Computed values

formula; system; functional; remark; ⁶⁷Zn C_Q [MHz]
amorphous Ga-Zn oxide (Ga:Zn = 1:5); "Zn atom (bonded to 4 O; to 5 O without the defect; 2.86 Å from the defect) at interstitial H (charge +1; as a hydroxyl; nearest metals Ga at 2.5 Å, Zn at 2.6 Å, Zn at 2.9 Å, Zn at 2.9 Å and Zn at 3.0 Å)"; HSE06 on r²SCAN geometries; "such values missed their lab check; a learned potential made the glass; the sign means little, as η is near 1"; -30.6